First-principles data

reaction RuO(cymene)* → RuO* + cymene* on Ru(10-11), cymene: p-cymene by harmonic transition-state theory on RPBE//rev-vdW-DF2 (remark: an adsorbate's ring lies on the surface, and has nearly left its metal; the barrier may be far too high, as the path may not begin at the reactant's lowest pose) → log10 of the forward rate constant in s⁻¹ (200 °C) 5.5, log10 of the forward rate constant in s⁻¹ (300 °C) 6.8, log10 of the forward rate constant in s⁻¹ (400 °C) 7.8
reaction Mo((CH3)3CN)2(N(CH3)2)2* + H* → Mo((CH3)3CN)2(N(CH3)2)* + HN(CH3)2* on Si-terminated hexagonal MoSi2(10-11) by harmonic transition-state theory on optB88-vdW//rev-vdW-DF2 (remark: the same calculation in rev-vdW-DF2 missed its lab check on barriers; a much lower path may exist; only an estimate, as no saddle converged) → log10 of the forward rate constant in s⁻¹ (200 °C, per site at unit coverages) -4.4, log10 of the forward rate constant in s⁻¹ (300 °C, per site at unit coverages) -1.4, log10 of the forward rate constant in s⁻¹ (400 °C, per site at unit coverages) 0.7, log10 of the backward rate constant in s⁻¹ (300 °C, per site at unit coverages) -13.4
the reaction Al(C2H5)3* → Al(C2H5)2* + C2H5* on Al-terminated Al3Ta(110) precovered with 5.0 C2H5 per nm², 1.4 nm² cell by harmonic transition-state theory on rev-vdW-DF2 (remark: this method missed its lab check on clean surfaces' barriers; it may split as it lands; the layer rearranges into a higher form than its reference, and a lower one may exist; no saddle, and the path may rise further; may be too fast, as any rise to the separated fragments isn't counted) → log10 of the forward rate constant in s⁻¹ (200 °C) -11.9, log10 of the forward rate constant in s⁻¹ (300 °C) -8.4, log10 of the forward rate constant in s⁻¹ (400 °C) -5.9
reaction AlH2(Cp)* → AlH2* + (Cp)* on Al-terminated NiAl(100) by harmonic transition-state theory on RPBE//rev-vdW-DF2 (remark: an adsorbate's ring lies on the surface, and has nearly left its metal; the barrier may be far too high, as the top wasn't joined to the reactant; no saddle, as the path falls straight to the products) → log10 of the forward rate constant in s⁻¹ (200 °C) 9.0, log10 of the forward rate constant in s⁻¹ (300 °C) 9.9, log10 of the forward rate constant in s⁻¹ (400 °C) 10.5
SiH2Cl2* → SiHCl2* + H* over Si-terminated Mo3Si(110) in the presence of 3.7 N(CH3)2 per nm², simulation cell of 1.35 nm² in the surface plane by harmonic transition-state theory on rev-vdW-DF2 (remark: this method missed its lab check on clean surfaces' barriers; the layer rearranges into a higher form than its reference, and a lower one may exist; the search may have missed a lower arrangement of the layer) → log10 of the forward rate constant in s⁻¹ (200 °C) 10.6, log10 of the forward rate constant in s⁻¹ (300 °C) 11.1, log10 of the forward rate constant in s⁻¹ (400 °C) 11.4, log10 of the backward rate constant in s⁻¹ (300 °C, per site at unit coverages) 12.1, log10 of the reaction probability per collision from the gas (300 °C, if the layer doesn't block it) 0.0
the reaction Al(acac)* → Al* + acac* on Al-terminated Ni2Al3(10-11), acac: acetylacetonate by harmonic transition-state theory on rev-vdW-DF2 (remark: this method missed its lab check on barriers) → log10 of the forward rate constant in s⁻¹ (200 °C) 4.2, log10 of the forward rate constant in s⁻¹ (300 °C) 5.8, log10 of the forward rate constant in s⁻¹ (400 °C) 6.8, log10 of the backward rate constant in s⁻¹ (300 °C, per site at unit coverages) 2.9
HfNI3* + H* → HfNI2* + HI* on HfN(100) (Hf/N termination) by harmonic transition-state theory on optB88-vdW//rev-vdW-DF2 (remark: the same calculation in rev-vdW-DF2 missed its lab check on barriers; freeing the products takes more than this barrier; a much lower path may exist; the path's real top is probably higher; only an estimate, as no saddle converged; a reactant or product has no intact minimum) → log10 of the forward rate constant in s⁻¹ (200 °C, per site at unit coverages) -14.4, log10 of the forward rate constant in s⁻¹ (300 °C, per site at unit coverages) -9.7, log10 of the forward rate constant in s⁻¹ (400 °C, per site at unit coverages) -6.4
decomposition of surface-bound NHN to surface-bound N2 and hydrogen adatom on Pt(111) by harmonic transition-state theory on r²SCAN+rVV10//rev-vdW-DF2 (remark: the same calculation in rev-vdW-DF2 missed its lab check on barriers; the saddle is mainly another motion than the bond's breaking) → log10 of the forward rate constant in s⁻¹ (200 °C) 4.9, log10 of the forward rate constant in s⁻¹ (300 °C) 6.5, log10 of the forward rate constant in s⁻¹ (400 °C) 7.6, log10 of the backward rate constant in s⁻¹ (300 °C, per site at unit coverages) -5.5
reaction Ru(Me-amd)(CO)* → Ru(Me-amd)* + CO* on Al/Ru-terminated RuAl(110), Me-amd: N,N'-dimethylacetamidinate by harmonic transition-state theory on RPBE//rev-vdW-DF2 → log10 of the forward rate constant in s⁻¹ (200 °C) 7.9, log10 of the forward rate constant in s⁻¹ (300 °C) 8.9, log10 of the forward rate constant in s⁻¹ (400 °C) 9.6, log10 of the backward rate constant in s⁻¹ (300 °C, per site at unit coverages) -1.8
reaction Ti(C2H5)CpCl2* → TiCpCl2* + C2H5* on Al-terminated γ-TiAl(110) by harmonic transition-state theory on r²SCAN+rVV10//rev-vdW-DF2 (remark: the same calculation in rev-vdW-DF2 missed its lab check on barriers; the energy of spin polarization is rev-vdW-DF2's; the program warned about an electronic state; the slab's lower magnetic state isn't used) → log10 of the forward rate constant in s⁻¹ (200 °C) 5.4, log10 of the forward rate constant in s⁻¹ (300 °C) 6.9, log10 of the forward rate constant in s⁻¹ (400 °C) 8.0, log10 of the backward rate constant in s⁻¹ (300 °C, per site at unit coverages) 1.6
the reaction Ta(CH3)3(NH3)Cl2* → Ta(CH3)3(NH2)Cl2* + H* on N-terminated ε-TaN(10-11) by harmonic transition-state theory on RPBE//rev-vdW-DF2 (remark: the barrier may be far too high, as the path may not begin at the reactant's lowest pose; only an estimate, as no saddle converged; further bonds break past the saddle) → log10 of the forward rate constant in s⁻¹ (200 °C) 0.2, log10 of the forward rate constant in s⁻¹ (300 °C) 2.6, log10 of the forward rate constant in s⁻¹ (400 °C) 4.3
reaction IrO(EtCp)* → IrO* + (EtCp)* on Ir(100) by harmonic transition-state theory on rev-vdW-DF2 (remark: this method missed its lab check on barriers; an adsorbate's ring lies on the surface, and has nearly left its metal) → log10 of the forward rate constant in s⁻¹ (200 °C) 9.0, log10 of the forward rate constant in s⁻¹ (300 °C) 9.9, log10 of the forward rate constant in s⁻¹ (400 °C) 10.5
the reaction OCHCHCO* → OCCHCO* + H* on Rh(100) by harmonic transition-state theory on rev-vdW-DF2 (remark: this method missed its lab check on barriers) → log10 of the forward rate constant in s⁻¹ (200 °C) 7.5, log10 of the forward rate constant in s⁻¹ (300 °C) 8.6, log10 of the forward rate constant in s⁻¹ (400 °C) 9.3, log10 of the backward rate constant in s⁻¹ (300 °C, per site at unit coverages) 8.0, log10 of the reaction probability per collision from the gas (300 °C) 0.0
Mo(NH2)I2_ads + H_ads → Mo(NH2)I_ads + HI_ads on Mo2N(001) (β phase, Mo/N-terminated) by harmonic transition-state theory on rev-vdW-DF2 (remark: this method missed its lab check on barriers; the program warned about an electronic state; no saddle, and the path may rise further) → log10 of the forward rate constant in s⁻¹ (200 °C, per site at unit coverages) -7.2, log10 of the forward rate constant in s⁻¹ (300 °C, per site at unit coverages) -3.5, log10 of the forward rate constant in s⁻¹ (400 °C, per site at unit coverages) -1.0, log10 of the backward rate constant in s⁻¹ (300 °C, per site at unit coverages) 12.1
reaction Zr(CH3O)(MeCp)2(CH3)* → Zr(CH3O)(MeCp)2* + CH3* on Si-terminated ZrSi2(021) (axes c < a < b) by harmonic transition-state theory on rev-vdW-DF2 (remark: this method missed its lab check on barriers; only an estimate, as no saddle converged) → log10 of the forward rate constant in s⁻¹ (200 °C) 10.9, log10 of the forward rate constant in s⁻¹ (300 °C) 11.4, log10 of the forward rate constant in s⁻¹ (400 °C) 11.8, log10 of the backward rate constant in s⁻¹ (300 °C, per site at unit coverages) 2.2, log10 of the reaction probability per collision from the gas (300 °C) 0.0
Al(CH3)2Cl* dissociation to Al(CH3)2* and Cl* on the Al/Sc-terminated Al3Sc(111) surface at a preadsorbed N(CH3)2 coverage of 4.3 nm⁻², simulation cell of 1.16 nm² in the surface plane by harmonic transition-state theory on r²SCAN+rVV10//rev-vdW-DF2 (remark: the same calculation in rev-vdW-DF2 missed its lab check on clean surfaces' barriers; the surface itself rearranges; the layer rearranges into a higher form than its reference, and a lower one may exist; an adsorbed state may be short-lived; the barrier may be far too high, as the path may not begin at the reactant's lowest pose; a lower path, on which other bonds change too, may exist; may be too fast, as any rise to the separated fragments isn't counted) → log10 of the forward rate constant in s⁻¹ (200 °C) -2.9, log10 of the forward rate constant in s⁻¹ (300 °C) -0.3, log10 of the forward rate constant in s⁻¹ (400 °C) 1.6
elementary step Si2H6* → SiH3SiH2* + H* on the Si termination of TaSi2(10-12) at 7.9 nm⁻² Br precoverage, simulation cell of 1.53 nm² in the surface plane by harmonic transition-state theory on optB88-vdW//rev-vdW-DF2 (remark: the same calculation in rev-vdW-DF2 missed its lab check on clean surfaces' barriers; the surface itself rearranges; it may split as it lands; the layer has a lower arrangement that the search missed; the saddle has no imaginary mode on a rigid slab; the layer rearranges into a higher form than its reference, and a lower one may exist; may include a further rebuilding of the surface; DFT didn't follow the whole path) → log10 of the forward rate constant in s⁻¹ (200 °C) -1.8, log10 of the forward rate constant in s⁻¹ (300 °C) 0.3, log10 of the forward rate constant in s⁻¹ (400 °C) 1.8
the reaction Rh(CH2CHCH)* → Rh* + CH2CHCH* on Al/Rh-terminated RhAl(110) precovered with 11.9 Al per nm², 1.01 nm² cell by harmonic transition-state theory on r²SCAN+rVV10//rev-vdW-DF2 (remark: the same calculation in rev-vdW-DF2 missed its lab check on clean surfaces' barriers; the saddle has no imaginary mode on a rigid slab; the surface itself rearranges) → log10 of the forward rate constant in s⁻¹ (200 °C) 7.0, log10 of the forward rate constant in s⁻¹ (300 °C) 8.1, log10 of the forward rate constant in s⁻¹ (400 °C) 8.8, log10 of the backward rate constant in s⁻¹ (300 °C, per site at unit coverages) 2.1
AlH(CH3)2Cl* dissociating to Al(CH3)2Cl* + H* on Al/Cu-terminated η2-CuAl(001) (b < c < a) by harmonic transition-state theory on RPBE//rev-vdW-DF2 → log10 of the forward rate constant in s⁻¹ (200 °C) 5.4, log10 of the forward rate constant in s⁻¹ (300 °C) 6.5, log10 of the forward rate constant in s⁻¹ (400 °C) 7.3, log10 of the backward rate constant in s⁻¹ (300 °C, per site at unit coverages) 8.6
the reaction HI* → H* + I* on Mo(110) precovered with 4.5 N(CH3)2 per nm², 1.12 nm² cell by harmonic transition-state theory on optB88-vdW//rev-vdW-DF2 (remark: the same calculation in rev-vdW-DF2 missed its lab check on clean surfaces' barriers; the layer rearranges into a higher form than its reference, and a lower one may exist; the saddle is mainly another motion than the bond's breaking) → log10 of the forward rate constant in s⁻¹ (200 °C) 9.9, log10 of the forward rate constant in s⁻¹ (300 °C) 10.4, log10 of the forward rate constant in s⁻¹ (400 °C) 10.8, log10 of the backward rate constant in s⁻¹ (300 °C, per site at unit coverages) -8.8
cyclo[CH(SiCl3)CHCHCHCH]* splitting into cyclo[CH(SiCl2)CHCHCHCH]* and Cl* on Si-terminated HfSi(210) (lattice axes b < c < a) by harmonic transition-state theory on RPBE//rev-vdW-DF2 (remark: the reactant is unbound in this method, so this means little) → log10 of the forward rate constant in s⁻¹ (200 °C) 3.7, log10 of the forward rate constant in s⁻¹ (300 °C) 5.0, log10 of the forward rate constant in s⁻¹ (400 °C) 6.0
reaction Al(N(CH3)2)3I* → Al(N(CH3)2)2I* + N(CH3)2* on Al/Cu-terminated θ-CuAl2(101) by harmonic transition-state theory on r²SCAN+rVV10//rev-vdW-DF2 (remark: the same calculation in rev-vdW-DF2 missed its lab check on barriers) → log10 of the forward rate constant in s⁻¹ (200 °C) 11.7, log10 of the forward rate constant in s⁻¹ (300 °C) 11.9, log10 of the forward rate constant in s⁻¹ (400 °C) 12.1, log10 of the backward rate constant in s⁻¹ (300 °C, per site at unit coverages) 4.0
*CCHCHCHC → *CCHCHCC + *H on Mo5Si3(110) (Si-terminated) by harmonic transition-state theory on rev-vdW-DF2 (remark: this method missed its lab check on barriers; the barrier may be too low, as DFT didn't follow the whole path; a much lower path may exist) → log10 of the forward rate constant in s⁻¹ (200 °C) -0.5, log10 of the forward rate constant in s⁻¹ (300 °C) 2.1, log10 of the forward rate constant in s⁻¹ (400 °C) 3.9, log10 of the backward rate constant in s⁻¹ (300 °C, per site at unit coverages) 4.4
reaction Ti(CH3CH(CH3)O)4* + H* → Ti(CH3CH(CH3)O)3* + CH3CH(CH3)OH* on Si-terminated C54-TiSi2(111) precovered with 13.2 H per nm², simulation cell of 1.82 nm² in the surface plane by harmonic transition-state theory on r²SCAN+rVV10//rev-vdW-DF2 (remark: the same calculation in rev-vdW-DF2 missed its lab check on clean surfaces' barriers; the surface itself rearranges; the layer rearranges into a lower form than its reference; the layer has a lower arrangement that the search missed; the layer rearranges into a higher form than its reference, and a lower one may exist; the search may have missed a lower arrangement of the layer; may include a further rebuilding of the surface; the barrier may be too low, as DFT didn't follow the whole path; may be too fast, as any rise to the separated fragments isn't counted) → log10 of the forward rate constant in s⁻¹ (200 °C, per site at unit coverages) -5.5, log10 of the forward rate constant in s⁻¹ (300 °C, per site at unit coverages) -2.2, log10 of the forward rate constant in s⁻¹ (400 °C, per site at unit coverages) 0.1
the reaction Me-amd* + O* → CH3NC(CH3)NCH2* + OH* on Cu(111), Me-amd: N,N'-dimethylacetamidinate by harmonic transition-state theory on r²SCAN+rVV10//rev-vdW-DF2 (remark: the same calculation in rev-vdW-DF2 missed its lab check on barriers) → log10 of the forward rate constant in s⁻¹ (200 °C, per site at unit coverages) 3.3, log10 of the forward rate constant in s⁻¹ (300 °C, per site at unit coverages) 4.9, log10 of the forward rate constant in s⁻¹ (400 °C, per site at unit coverages) 6.0, log10 of the backward rate constant in s⁻¹ (300 °C, per site at unit coverages) 4.2
the reaction SiH3N(CH3)2* → N(CH3)2* + SiH3* on Ru/Si-terminated CsCl-type RuSi(110) precovered with 4.1 N(CH3)2 per nm², 0.97 nm² cell by harmonic transition-state theory on RPBE//rev-vdW-DF2 (remark: the surface itself rearranges; the layer rearranges into a higher form than its reference, and a lower one may exist; a pose with a barely broken bond is lower; an adsorbed state may be short-lived; the saddle has no imaginary mode on a rigid slab; may be too fast, as any rise to the separated fragments isn't counted; further bonds break past the saddle; the reactant is unbound in this method, so this means little) → log10 of the forward rate constant in s⁻¹ (200 °C) -11.5, log10 of the forward rate constant in s⁻¹ (300 °C) -7.5, log10 of the forward rate constant in s⁻¹ (400 °C) -4.6
SiHCl3* → SiCl3* + H* step on CoSi2(111) with Si termination and 3.4 EtCp per nm² preadsorbed, simulation cell of 1.49 nm² in the surface plane by harmonic transition-state theory on RPBE//rev-vdW-DF2 (remark: the layer has a lower arrangement that the search missed; the barrier may be too high, as the path starts above the reactants' lowest state; the layer rearranges into a higher form than its reference, and a lower one may exist; the barrier may be too low, as DFT didn't follow the whole path; may be too fast, as any rise to the separated fragments isn't counted; the reactant is unbound in this method, so this means little) → log10 of the forward rate constant in s⁻¹ (200 °C) -18.7, log10 of the forward rate constant in s⁻¹ (300 °C) -13.3, log10 of the forward rate constant in s⁻¹ (400 °C) -9.5
surface reaction SiH2I2* → SiH2I* + I* over CoSi(100) (Co/Si termination) at a Me-amd coverage of 3.2 per nm², 1.56 nm² cell, Me-amd: N,N'-dimethylacetamidinate by harmonic transition-state theory on RPBE//rev-vdW-DF2 (remark: it may split as it lands; the layer has a lower arrangement that the search missed; the saddle has no imaginary mode on a rigid slab; the saddle is mainly another motion than the bond's breaking; the reactant is unbound in this method, so this means little) → log10 of the forward rate constant in s⁻¹ (200 °C) -3.9, log10 of the forward rate constant in s⁻¹ (300 °C) -1.1, log10 of the forward rate constant in s⁻¹ (400 °C) 0.8
Si2H6* → SiH3SiH2* + H* on Si-terminated TiSi(210) (b < c < a) by harmonic transition-state theory on r²SCAN+rVV10//rev-vdW-DF2 (remark: the same calculation in rev-vdW-DF2 missed its lab check on barriers; an adsorbate has partly split; the barrier may be far too high, as the path may not begin at the reactant's lowest pose; no saddle, as the path falls straight to the products) → log10 of the forward rate constant in s⁻¹ (200 °C) 10.0, log10 of the forward rate constant in s⁻¹ (300 °C) 10.5, log10 of the forward rate constant in s⁻¹ (400 °C) 10.9
the reaction HF* → F* + H* on Si-terminated MnP-type RhSi(011) (axes b < a < c) precovered with 10.1 F per nm², 1.58 nm² cell by harmonic transition-state theory on RPBE//rev-vdW-DF2 (remark: the surface itself rearranges; the layer rearranges into a lower form than its reference; the layer has a lower arrangement that the search missed; counts from the reactant's rearranged layer; the top may be too high, as its layer is in a higher form than the reactant's; may include a further rebuilding of the surface) → log10 of the forward rate constant in s⁻¹ (200 °C) 8.6, log10 of the forward rate constant in s⁻¹ (300 °C) 9.3, log10 of the forward rate constant in s⁻¹ (400 °C) 9.8